Calculated properties

compound & symmetry & functional & position of the reflectivity dip [nm] & R at the reflectance dip [%] \\
\hline
CaPd$_{2}$In$_{7}$ & I4/mmm & r2SCAN & 620 & 70 \\